rev-vdW-DF2 run on Ru(s) growth from the gas-phase reactants RuO4 + 4 H2 with 4 H2O as the gaseous by-product (remark: this method missed its lab check, putting depositions too far uphill) finished: electronic contribution to the reaction energy = -6.41 eV, ΔG at 200 °C with each gas at 1 bar = -5.45 eV, ΔG at 300 °C with each gas at 1 bar = -5.40 eV, ΔG at 400 °C with each gas at 1 bar = -5.34 eV
PBEsol run on L12 Al3Sc (space group Pm-3m), Cu on Sc's site (remark: not checked against measurements) finished: lowest principal elastic dipole moment (positive sign: defect expands the lattice) = -2.3 eV, middle principal value of the elastic dipole tensor Pij (positive = expands the crystal) = -2.3 eV, P1 (elastic dipole principal values ordered P1 ≥ P2 ≥ P3, positive for dilatation of the crystal) = -1.1 eV
rev-vdW-DF2//r²SCAN+rVV10 run on AlMe2Cl adsorbed on hydroxylated β-Ga2O3(010), with 5.8 terminal OH and 5.8 bridging OH per nm², adsorbed as the whole molecule, 0.73 per square nanometre (remark: not checked against measurements) finished: E_ads (vs. ½ [AlMe2Cl]2) = -1.12 eV
RPBE//rev-vdW-DF2 run on Zr2P (space group Cmmm) (remark: not checked against measurements) finished: ΔHf(298 K) from Zr(s) and P(s, black), harmonic approximation = -1.088 eV atom⁻¹
LAK on r²SCAN geometries run on amorphous-phase InGaZnO4, O atom (bonded to 3 In; 2.74 Å from the defect) at an O vacancy holding one H (charge -1; as H on metal; the missing O was bonded to 2 In and 1 Ga; nearest metals Ga at 2.1 Å, Ga at 2.3 Å, In at 2.6 Å, In at 2.8 Å and In at 3.5 Å) (remark: such values missed their lab check; a learned potential made the glass; it may ionize in a larger cell; metals trap two of the electrons, and in HSE06 such forms are almost never as stable as charge +1) finished: ¹⁷O quadrupole coupling constant (C_Q) = 4.65 MHz
PBEsol (partly with r²SCAN force constants) + T-matrix and Boltzmann transport run on diamond (carbon), substitutional nickel atom, charge state -1, 3 unpaired electrons, free-carrier scattering neglected (remark: the same calculation in r2SCAN missed its lab check on dopants that give free carriers; leaves out scattering by the defect's spin or reorientation; from a small supercell, whose images affect the defect strongly) finished: lattice thermal conductivity at 300 K for a defect concentration of 1 × 10¹⁷ cm⁻³ = 2290 W/m·K, lattice component of the thermal conductivity at 300 K with 1 × 10¹⁸ defects per cm³ = 2150 W/m·K, phononic thermal conductivity at 300 K with 1 × 10¹⁹ defects per cubic centimetre = 1560 W/m·K, κL at 300 K with 1 × 10²⁰ defects/cm³ = 612 W/m·K
r²SCAN+rVV10 run on a 2-atom Sn cluster on bare α-Al2O3(0001), lowest flat-lying form finished: minimum Sn–Sn distance within the cluster = 2.79 angstrom, distance to the nearest surface O atom = 2.28 angstrom, sum of the Bader charges of the cluster atoms = 0.21 e, sum of the Hirshfeld spin moments of the cluster atoms = 0.0 μ_B, metal–support adhesion energy of the whole cluster, with the free cluster held in its adsorbed shape (positive if bound) = 2.39 eV
transition-state theory on HSE06-D3(BJ)//r²SCAN+rVV10 with a ωB97M-V cluster correction run on α-cristobalite SiO2(101) with 4.9 single silanols per nm², etch step (*O)3SiF + HBr(g) → (*O)2SiBrF + *OH (HBr breaking the Si-O back bond), 1.63 nm² cell (remark: r2SCAN+rVV10 missed its lab check on barriers) finished: decadic logarithm of the barrier-crossing frequency per vacant site in s⁻¹ from the gas at 1 Torr and 25 °C = -18.2, decadic logarithm of the barrier-crossing frequency per vacant site in s⁻¹ from the gas at 1 Torr and 250 °C = -9.5, decadic logarithm of the barrier-crossing frequency per vacant site in s⁻¹ from the gas at 1 Torr and 600 °C = -4.8, log10 k (k in s⁻¹, reaction from the adsorbed state, 25 °C) = -13.5, log10 k (k in s⁻¹, reaction from the adsorbed state, 250 °C) = -2.6, log10 k (k in s⁻¹, reaction from the adsorbed state, 600 °C) = 3.2